First-principles data

monoclinic Si3N2H3Cl7 [Cm] | hybrid DFT (HSE06) | calculated least direct gap: 7.08 eV